Task: estimate the r2SCAN+rVV10 result for yttrium-doped HfO2 in the polar Pca2_1 phase, Y on 6.25% of cation sites with compensating V_O on 1.56% of O sites ((111) film, -1% biaxial strain, Hf30Y2O63 SQS cell, homogeneous polarization switching via Pbcm with O crossing the cation planes) (remark: not checked against measurements).
Answer: ferroelectric switching energy barrier 158.9 meV per formula unit, reaction energy of polarization switching, E_final − E_initial, without dopant rearrangement 6.0 meV per formula unit, spontaneous polarization P_s (half the switched charge along c) 66.7 μC/cm2 and out-of-plane P_s 39.3 μC/cm2